Computed values

formula; space group; case; theory; remark; result
TiSn₂NbSe₈; P3m1; -3% biaxial strain in the (0001) plane; r2SCAN+D3(BJ); -; "unit-cell edge length a 3.572 angstrom; length of lattice vector c 25.12 angstrom; mass density 6.041 g/cm^3; ⟨dNN⟩ 2.614 angstrom; min. Se–1NN distance 2.554 angstrom; d_max from Se to its first coordination shell 2.646 angstrom"
CoGe4; P3121; -; SevenNet-0 (machine-learned potential); -; atomic volume 16.5 Å³ per atom
Sr2Ta2O7; Cmcm; -; DFT (PBEsol); -; formation energy from the elements -3.10 eV per atom
V₅Te₂; I4/mmm; -; rVV10; -; wavenumber of the lowest-lying optical phonon at the Brillouin zone centre (negative if imaginary) 28.86 cm⁻¹
Pb4S3; R-3m; -; DFT (PBEsol); -; "elastic constant C33 76.33 GPa; elastic constant C44 22.34 GPa; νH 0.348; isotropic aggregate VP 2.921 km s⁻¹; polycrystalline transverse sound velocity 1.410 km s⁻¹; Debye characteristic temperature from elastic data 158.7 K"
MnFe₄Pd₂Ni; P4/mmm; -1.2% uniaxial strain along [100]; MGGAC; -; magnetization M 2.14 Bohr magnetons per atom
Rb₃CoH₆; Fm3̄m; -; DFT-LDA; -; formation energy from the elements -0.36 eV per atom
Cd₂HgSSe₂; Cmc2₁; -; DFT (PBEsol); -; calculated E_gap 0.18 eV
ZrTiCo2; P4/mmm; P4/mmm order with 67% unlike pairs; EAM (force field); -; K0 134 GPa
NaLiPb2Cl6; R3; -; HSE06 hybrid DFT; -; average electron effective mass 1.31 mₑ
CsOsF₆ (caesium hexafluoroosmate(V)); R3̄m; +0.5% uniaxial strain along [1-100]; AM05; doubtful; average electron effective mass 5.46 mₑ
Al7N2P5; I-4m2; -; r2SCAN meta-GGA; doubtful; k at 589 nm 0.083
NiCo₃Si₈; Cmmm; -; GFN1-xTB (tight binding); -; atomic volume 13.9 Å³ per atom
Ta₅Au; C2/m; -; HSE06 hybrid DFT; -; electronic density of states near the Fermi level (within about 0.2 eV) 0.593 states/eV per atom
V₂Pt₂Se₅Te₃; P3m1; on the lattice of Ta2Pt2Se5Te3; optB88-vdW; -; "spin polarisation of the electronic states near the Fermi level 65.08 %; maximum site-projected spin moment 1.555 Bohr magnetons"
MgCd₃S₂Se₂; R3̄m; -; r2SCAN meta-GGA; -; "mass density 5.774 g/cm^3; ⟨dNN⟩ 2.742 angstrom; unit-cell edge length a 3.896 angstrom; length of lattice vector c 38.31 angstrom; mean bond length between the Cd site and its 6 nearest neighbours 2.790 angstrom"